Compound; Symmetry; System; experiment; Functional; Remark; Result
W2MoN3; P-6m2, no. 187; -; -; GGA-PBEsol; -; "density of states within about 0.2 eV of the Fermi level 0.543 states/eV per atom; shear modulus (Hill average) 167.8 GPa; Young's modulus (Hill average) 439.9 GPa; elastic constant C11 671.4 GPa; elastic constant C12 207.1 GPa; elastic constant C13 253.1 GPa"
CoPtSi2; P21, no. 4; -; -; GGA-PBEsol; -; calculated band gap 0.00 eV
Y2Sc2Si3; P-6m2; (11-20) surface, 9.4 Å film; -; GGA-PBE; -; calculated band gap 0.00 eV
Hf2VSe6; -; sheet; -; GGA-PBE; -; "density of states within about 0.4 eV of the Fermi level 0.434 states/eV per atom; spin polarisation near the Fermi level 74.67 %; largest spin moment on one atom 1.208 μB"
ZnInAlS4; R3m, no. 160; neutral aluminum on the zinc site (Al_Zn), relative to the pure elements, supercell of 28 atoms; -; MACE-MPA-0 (machine-learned potential); -; formation energy -0.70 eV
Hf2TaNbWC5; Cm, no. 8; -; -; PET-OMat-S (machine-learned potential); -; "shear modulus (Hill average) 175.2 GPa; Young's modulus (Hill average) 435.0 GPa; highest zone-centre vibration of the computed cell 674.6 cm⁻¹; energy of mixing from Hf2TaNb2C5 and Hf2TaW2C5 in the C2/m structure -6.726 meV/atom; Poisson's ratio (Hill average) 0.241; longitudinal speed of sound in a polycrystal 6.395 km/s"
AlVC2; P63mc, no. 186; neutral vacancy on the carbon sublattice (v_C) (next to 3 Al and 1 V), supercell size: 32 atoms; -; optB88-vdW; doubtful; "net spin moment of the cell 0.468 μB; largest spin moment on one atom 0.188 μB"
TaSi5C6; P3m1, no. 156; -; -; GGA-PBE; -; density of states within about 0.4 eV of the Fermi level 0.181 states/eV per atom
Ag5AuInSn; I212121, no. 24; -; -; DFT-LDA; doubtful: it includes the strain energy of another functional's geometry; energy of mixing from Ag6InSn and Au6InSn in the P4/mmm structure -16.30 meV/atom
Hf2GeN2O3; Cmc21; -; -; GGA-PBEsol; -; highest zone-centre vibration of the computed cell 744.9 cm⁻¹
Co2FeSi; Fm-3m, no. 225; substitutional nickel on the iron site (Ni_Fe), sublattice concentration 1/8; -; r²SCAN+rVV10; doubtful; "density of states within about 0.4 eV of the Fermi level 0.333 states/eV per atom; spin polarisation near the Fermi level -8.77 %"
Fe5Co4Ni; P4/mmm, no. 123; substitutional copper on the iron site (Cu_Fe) (next to 8 Co), with 20% copper; -; GGA-PBEsol; doubtful; lattice constant c 13.65 Å
LiZn; Pm-3m; (110) surface, 8.6 Å film; -; GGA-PBEsol; -; work function 3.28 eV
In2SSe2; Cm, no. 8; -; -; PBE+D3(BJ); doubtful; hole mass (harmonic mean over directions) 0.713 m_e
Re3Se4Cl; P-1, no. 2; two-dimensional (2D) nanosheet, 2-layer slab; bulk Re3Se4Cl (P-1): optical gap = 1.48 eV (indirect, exfoliated multilayer flakes); HSE06@PBE; -; calculated band gap 1.75 eV
BN (boron nitride); Fmm2, no. 42; two-dimensional (2D) nanosheet, 5-layer slab; BN (cubic, F-43m): electron affinity = -0.3 eV; rev-vdW-DF2; -; electron affinity 1.76 eV